* GeIrO4 [Cmmm], (100) surface: the study of adsorption in BEEF-vdW (on RPBE's structures) BEEF-vdW ensemble standard deviation of the OH adsorption energy 0.18 eV, BEEF-vdW ensemble standard deviation of the OOH adsorption energy 0.35 eV, spread of the binding energy difference between adsorbed OH and OOH across the BEEF-vdW ensemble 0.18 eV
* MgTi2B6 [P6/mmm], (0001) surface: the study of adsorption in BEEF-vdW (on RPBE's structures) BEEF-vdW ensemble standard deviation of the OH adsorption energy 0.28 eV, BEEF-vdW ensemble uncertainty in the Cl adsorption energy 0.20 eV, standard deviation of E_ads(Cl) − E_ads(OH) over the BEEF-vdW ensemble 0.11 eV
* Pt₁₄Te₂₅(001) surface [Cm], slab: large: the study of adsorption in BEEF-vdW (on RPBE's structures) BEEF-vdW ensemble standard deviation of the OH adsorption energy 0.78 eV, BEEF-vdW ensemble standard deviation of the OOH adsorption energy 0.70 eV, spread of the binding energy difference between adsorbed OH and OOH across the BEEF-vdW ensemble 0.22 eV
* Ni4Al3Si [P21], (100) surface: the study of adsorption in BEEF-vdW (on RPBE's structures) BEEF-vdW ensemble standard deviation of the OH adsorption energy 0.21 eV, BEEF-vdW ensemble uncertainty in the Cl adsorption energy 0.14 eV, standard deviation of E_ads(Cl) − E_ads(OH) over the BEEF-vdW ensemble 0.09 eV
* C36 TaZn₂(11-20) surface: the study of adsorption in BEEF-vdW (on RPBE's structures) BEEF-vdW ensemble standard deviation of the OH adsorption energy 0.23 eV, BEEF-vdW ensemble uncertainty in the Cl adsorption energy 0.15 eV, standard deviation of E_ads(Cl) − E_ads(OH) over the BEEF-vdW ensemble 0.11 eV